Compound  Symmetry  Case  Theory  Mean atomic volume [Å3/atom]
BaBe2ZnB2O6F2  P-3, #147  pressure: 4 GPa  PBEsol  9.6